Calculated properties

r²SCAN run on Cu2Ga2Te3S (space group C2, no. 5) finished: calculated density = 5.68 g/cm³, energy relative to competing phases = 30 meV/atom, E_coh per atom = 3.31 eV per atom